DFT results

α-cristobalite SiO2(101) with 4.9 single silanols per nm², band of the Si-O stretch of OH bonded to Hf and Si (one mode per cell) at the reacting site after the step Ge-O-H* + Hf(NMe2)4 → Ge-O-Hf(NMe2)3* + HNMe2 (earlier: GeCl4 binds at O-H and loses Cl as HCl, then H2O replaces the grafted group's Cl with OH, releasing HCl (three times)), 1.6 nm² cell / r²SCAN+rVV10 (remark: such values missed their lab check in r2SCAN+rVV10; the product may have lower forms) / harmonic vibrational wavenumber ν̃: 880 cm⁻¹ / harmonic wavenumber with deuterium substituted for hydrogen: 884 cm⁻¹